1. GdMn₂Si₂(100) surface (No. 139), d_slab = 7.7 Å: PBEsol average DOS within approximately ±0.2 eV of the Fermi level 0.725 states/eV per atom, spin polarization near EF -22.83 %, max. atomic spin moment ms 6.900 Bohr magnetons
2. AgCrTe₂(11-20) surface (No. 166), d_slab = 3.9 Å: LDA magnetic moment 0.75 μ_B/atom
3. ordered Hf₀.₈Ti₀.₂C, slab model of the (100) surface, around 7 Å thick, {310} surface in the parent cubic setting, substitutional B on the outermost C sites: HSE06 work function φ 3.97 eV
4. HfZr₄MoN₆ (No. 6), neutral Mo on the Zr site (MoZr) (site 2 of 4), 24-atom cell, μi = μi(pure element): HSE06 (remark: doubtful: it includes the strain energy of another functional's geometry) formation energy E_f 3.75 eV
5. L12 NbRh₃(111) surface, d_slab = 4.4 Å: PBEsol average DOS within approximately ±0.2 eV of the Fermi level 1.137 states/eV per atom
6. Au₄In₃Sb₃ (No. 156): r2SCAN min. optical phonon freq. at Γ (imag. as negative) 19.60 1/cm
7. TaIr (No. 51): r2SCAN average DOS within approximately ±0.4 eV of the Fermi level 0.734 states/eV per atom
8. CoPt2Ni3 (P3m1), (11-20) surface, 7.9 Å film: r2SCAN work function φ 4.69 eV
9. NbMoS2Se2 (Imm2), neutral Nb vacancy (next to 4 S and 2 Se), 24-atom cell, from the pure elements: SG4 (remark: doubtful: it includes the strain energy of another functional's geometry) formation energy E_f 5.47 eV
10. SrScPt2Ga2 (P-3m1), (10-10) surface, 11.4 Å film: PBEsol average DOS within approximately ±0.2 eV of the Fermi level 0.704 states/eV per atom
11. TiTa₂WN₄ (No. 156), Pb dopant on a Ta site (PbTa) (site 1 of 2), site fraction 1/8: LDA average DOS within approximately ±0.4 eV of the Fermi level 0.313 states/eV per atom
12. Mn₃IrSi(001) surface (No. 198), d_slab = 12.5 Å: PBEsol+DMFT largest screened d-shell local moment in the paramagnetic phase 3.725 Bohr magnetons, instantaneous d-shell moment (maximum over sites) 3.843 Bohr magnetons
13. AuIn₂ (No. 225), Lu dopant on an In site (LuIn), site fraction 1/16: PBEsol average DOS within approximately ±0.4 eV of the Fermi level 0.354 states/eV per atom
14. ordered Hf₀.₃₇₅Zr₀.₅Ti₀.₁₂₅N (No. 166): HSE06 average DOS within approximately ±0.4 eV of the Fermi level 0.283 states/eV per atom
15. Pt₂Ag₃(101) surface (No. 139), d_slab = 8.3 Å: WC average DOS within approximately ±0.2 eV of the Fermi level 0.576 states/eV per atom
16. SrSn₂Te₃(11-20) surface (No. 164), d_slab = 6.8 Å: PBEsol theoretical smallest direct gap 0.308 eV
17. VPt₂Pd₆ (No. 69): PBEsol elastic Debye temperature θD 330.9 K
18. BaLaNO (Pmc21), neutral F interstitial, 32-atom cell: r2SCAN largest atomic shift in the host crystal 0.206 Å
19. Cu2ZnSnS4 (I-42m), Cd substituting for Zn, 1 in 4: r2SCAN energy of substitution 0.47 eV
20. Sr₅InGa₅ (No. 187): r2SCAN+SOC average DOS within approximately ±0.4 eV of the Fermi level 0.514 states/eV per atom
21. Zr₅N₅O₂ (No. 12), neutral Zr vacancy (VZr) (next to 5 N and 1 O), cell size N_atoms = 36: r2SCAN mean outward relaxation of the nearest neighbours around the defect 0.176 Å, largest atomic shift in the host crystal 0.342 Å
22. Ni3V2O8 (Cmce): r2SCAN+rVV10 E_f -2.01 eV atom⁻¹
23. L10 CoPt (P4/mmm), Mg substituting for Pt, 1 in 16: PBEsol average DOS within approximately ±0.4 eV of the Fermi level 1.185 states/eV per atom, spin polarization near EF -56.46 %, M_tot per cell 34.56 Bohr magnetons, max. atomic spin moment ms 1.837 Bohr magnetons
24. CoNiAgAl₃ (No. 139): LDA average DOS within approximately ±0.4 eV of the Fermi level 0.489 states/eV per atom
25. InNiO3 (Pnma), (100) surface, 10.6 Å film: r2SCAN+rVV10 work function φ 6.20 eV
26. Au7AgIn6Sn2 (Pmm2), neutral Au-on-In antisite (site 4 of 4), 32-atom cell, from the pure elements: HSE06 (remark: doubtful: it includes the strain energy of another functional's geometry) formation energy E_f 0.74 eV
27. IrF4 (Fdd2), (100) surface, 9.4 Å film: HISS (remark: doubtful: it includes the strain energy of another functional's geometry) γ_surf 0.88 J/m²
28. NbAsTe (No. 12): PBEsol average DOS within approximately ±0.4 eV of the Fermi level 0.658 states/eV per atom
29. CoGa2 (P4/mmm): PBEsol volume per atom 14.7 Å3/atom
30. WMoSi2 (P4mm), (110) surface, 13.4 Å film: optB86b-vdW (remark: doubtful: it includes the strain energy of another functional's geometry) γ_surf 2.52 J/m²
31. ordered Si₀.₅Ge₀.₅SSe (No. 4): GLLB-SC average electron effective mass 1.12 m_0
32. ordered MgGeP₀.₅As₁.₅ (No. 1): HSE06 cell length a 5.885 Å, length of lattice vector b 5.926 Å, c 6.874 Å, ρ 3.902 g cm⁻³, average nearest-neighbor distance 2.425 Å, mean interatomic distance between germanium and its 4 nearest neighbouring atoms 2.409 Å